Computed values

stannic sulfide, neutral sulfur vacancy in a sheet, 36-atom cell by PBE+D3 (remark: doubtful) => valence band maximum below the vacuum level 6.0 eV
GaAl2AsSb2 (P3m1), (11-20) surface, 8.6 Å film by DFT-PBE => valence band maximum below the vacuum level 4.9 eV